First-principles data

Q: What does r2SCAN give for Ti<sub>2</sub>NbZn (I4/mmm, No. 139)?
A: The density of states within about 0.4 eV of the Fermi level is 0.955 states/eV per atom.

Task: estimate the PBEsol result for AgNi5Te8 (I-4m2).
Answer: density of states within about 0.4 eV of the Fermi level 0.626 states/eV per atom